Calculated properties

formula & symmetry & case & theory & remark & result \\
\hline
gas-phase dissociation GeH2Et2 → GeH2Et + C2H5 & - & - & ωB97M-V//ωB97X-D3(BJ) & not checked against measurements & bond dissociation energy at 0 K 3.17 eV \\
bare AlN(10-10) & - & band of the rock of CH3 bonded to Si (mixed with the rock of CH3 bonded to Al and Si; the 2nd highest in wavenumber of 3 such; 2 modes per cell) at the reacting site after the step SiMe3(NMe2) → SiMe3* + NMe2*, 0.9 nm² cell & r2SCAN+rVV10 & the product may have lower forms & share of the named motion in the band 54 % \\
the gas-phase dissociative ionization e⁻ + SiH(SH) → SiH + SH⁺ + 2 e⁻ & - & - & ωB97M-V//ωB97X-D3(BJ) & not checked against measurements & thermochemical threshold energy at 0 K 14.25 eV \\
amorphous In2O3 & - & In atom (bonded to 6 O; 3.77 Å from the defect) at an O vacancy (charge +2; the missing O was bonded to 4 In; nearest metals In at 2.2 Å, In at 2.5 Å, In at 2.9 Å, In at 3.0 Å and In at 3.6 Å) & DFT-r2SCAN & not checked against measurements; a learned potential made the glass; without the cell's charged background, about 0.2 eV higher per unit of positive charge; with the core hole its sign may differ & initial-state In 1s binding-energy shift (relative to its element's mean in the defect-free film) -0.09 eV; initial-state In 1s binding-energy shift (relative to the same atom without the defect) 0.25 eV \\
the gas-phase dissociation TeH(OMe) → Te(OMe) + H & - & - & PBE0-D3(BJ)//ωB97X-D3(BJ) & not checked against measurements & bond dissociation energy at 0 K 2.54 eV \\
the gas-phase reaction Al(CH3)3 + Si(OOH)(OSiH3)3 → Al(OOSi(OSiH3)3)(CH3)2 + CH4 & - & second reactant: a molecular model of a hydroperoxide; surface modeled: silica & ωB97X-D3(BJ) & - & H-C distance (new bond in the second product) 1.10 Å; H-C Mayer bond order (new bond in the second product) 1.00 \\
amorphous In-Ga-Zn-O (In:Ga:Zn = 3:1:2) & - & O atom (neighbours In at 2.07 Å (which has 5 O), In at 2.08 Å (4 O), In at 2.19 Å (6 O); 2.3 Å from the defect) at an O vacancy holding one H (charge +1; as H on metal; the missing O was bonded to 2 In and 1 Ga; nearest metals Ga at 1.8 Å, In at 2.2 Å, In at 2.4 Å, Ga at 3.4 Å and Zn at 3.5 Å) & r2SCAN ΔSCF & not checked against measurements; a learned potential made the glass; without the cell's charged background, about 0.2 eV higher per unit of positive charge & core-level O 1s binding-energy shift (relative to its element's mean in the defect-free film) -0.22 eV \\
Si(110), with one H on each top Si atom & - & gain peak (mostly the umbrella of CH3 bonded to Si) in the infrared difference spectrum (after less before, reacting groups only, field normal to the surface, 20 cm-1 line width) of the step Si-H* + SiMe3(NMe2) → Si-SiMe3* + HNMe2, 1.3 nm² cell & r2SCAN+rVV10 & not checked against measurements; this method's intensities are noisy on Si and Ge, and weak ones by twofold or more; the product may have lower forms & infrared intensity gained (per cell, as that of one line of the same height) 6.3 km/mol \\
β-Ga2O3 & #12 & point defect Na(Ga), charge -1, spin 1/2, on the Ga site with 6 O at a mean 2.00 Å, about C1 symmetry, nucleus: Ga with 4 O at 1.81 to 1.90 Å, 1.9 Å from the atom with the most spin & DD-PBE0 on HSE06 geometries & the isotropic part lacks core polarization & isotropic ⁶⁹Ga hyperfine coupling a -79.8 MHz; axial ⁶⁹Ga hyperfine coupling b (A∥ = a + 2b) -1.89 MHz \\
Ni at the Σ5 (310)[001] symmetric tilt grain boundary in fcc Cu & - & substituting for Cu 3.3 Å from the boundary plane, one solute atom per 0.81 nm² & DFT-r2SCAN & this method missed its lab check & segregation energy from a substitutional site in bulk Cu (negative if bound) 0.00 eV \\
SiF3CH3* fragmentation step giving CH3* + SiF3* on an Ir(111) slab & - & - & harmonic transition-state theory on RPBE//rev-vdW-DF2 & a much lower path may exist; DFT didn't follow the whole path & log10 of the backward rate constant in s⁻¹ (300 °C, per site at unit coverages) -6.1; log10 of the reaction probability per collision from the gas (300 °C) -20.6 \\
underdense amorphous InGaZnO4 of density 5.24 g/cm³ & - & Zn atom (bonded to 4 O; 3.83 Å from the defect) at interstitial H (charge -1; as a hydroxyl; nearest metals Zn at 2.4 Å, Zn at 2.5 Å, Zn at 2.6 Å, In at 3.1 Å and Ga at 3.3 Å) & DFT-r2SCAN & not checked against measurements; a learned potential made the glass; metals trap two of the electrons, and in HSE06 such forms are almost never as stable as charge +1; includes a lasting rearrangement of the glass; without the cell's charged background, about 0.2 eV higher per unit of positive charge; with the core hole its sign may differ & initial-state Zn 1s binding-energy shift (relative to its element's mean in the defect-free film) -0.52 eV; initial-state Zn 1s binding-energy shift (relative to the same atom without the defect) 0.02 eV \\